First-principles data

Q: What does r2SCAN on HSE06 geometries give for a zirconium substitutional on aluminum complexed with a nitrogen monovacancy in wurtzite AlN [#186] (charge 0, spin 1, about Cs symmetry, nucleus: N with 4 Al at 1.88 to 1.92 Å, 3.64 Å from the atom with the most spin, mean of 2 alike) (remark: in a test radical the isotropic part was over 25% off the all-electron value)?
A: The a_iso(¹⁴N) is 9.30 MHz and the ¹⁴N dipolar HFCC A_dip (A∥ = A_iso + 2A_dip) is 1.16 MHz.

Task: estimate the DD-PBE0 on HSE06 geometries result for a carbon substitutional on nitrogen complexed with a magnesium substitutional on boron in c-BN (charge +1, spin 1/2, about C1 symmetry, nucleus: N with 4 B at 1.55 to 1.57 Å, 2.39 Å from the atom with the most spin) (remark: probably depends on the cell's size).
Answer: a_iso(¹⁴N) 4.63 MHz, ¹⁴N dipolar HFCC A_dip (A∥ = A_iso + 2A_dip) 3.87 MHz, ¹⁴N quadrupole coupling constant e²qQ/h 0.47 MHz and N↑ − N↓ in the atom's Voronoi cell 0.060 electrons